| formula | symmetry | case | functional | remark | result |
|---|---|---|---|---|---|
| InBSb2 | P3m1 | -1.6% biaxial strain in the (11-20) plane | DFT (PBEsol) | - | V/N 25.0 Å³/atom |
| GePdTi | No. 189 | - | DFT (PBEsol) | doubtful: it includes the strain energy of another functional's geometry | E_f -0.70 eV per atom |
| MgO2Zn | No. 65 | +1.6% biaxial strain in the (001) plane, other dimensions held | PBE+D3 | - | lowest zone-center optical phonon frequency (negative if imaginary) 43.08 1/cm |
| PPbSbSn | No. 160 | - | RPBE+D3 | - | V/N 37.4 Å³/atom |
| zinc blende magnesium selenide | - | - | MACE-MPA-0 (machine-learned potential) | - | longitudinal sound speed in the polycrystalline material 4.872 km s⁻¹; transverse sound velocity vt of the polycrystalline aggregate 2.452 km s⁻¹; Debye temperature (elastic) 272.6 K |
| O4TiV | No. 119 | started as Pmn21 | DFT (LDA) | doubtful: it includes the strain energy of another functional's geometry | ΔE (vs. P-421m phase) 26.75 meV atom⁻¹ |
| ReS2Se2W | No. 156 | - | PBE+D3(BJ) | - | V/N 18.2 Å³/atom |
| γ-triphosphorus pentanitride | - | -3.6% biaxial strain in the (001) plane | PBE+D3(BJ) | - | conduction-band effective mass 1.26 m₀ |